DFT results

## regular Si atom (as a self-trapping site) near the interface of La-doped HfO2/SiO2 on Si(001), 0.3 Å into the amorphous HfO2 from interface 3, the second interface of SiO2 with HfO2, at a site bonded to 5 O, Fermi level at the VBM of Si
DFT-HSE06 results
remark: one site in one model; a lower state of another sort isn't counted; not checked against measurements
formation energy from the neutral site as built (charge 0): 0.00 eV

## regular Si atom (as a self-trapping site) near the interface of SiO2 on Si3N4, 0.8 Å into the amorphous SiO2 from interface 2, at a site bonded to 1 N + 3 O, Fermi level at the VBM of amorphous Si3N4
DFT-HSE06 results
remark: one site in one model; not checked against measurements
formation energy from the neutral site as built (charge 0): 0.00 eV
formation energy from the neutral site as built (charge -1): 4.67 eV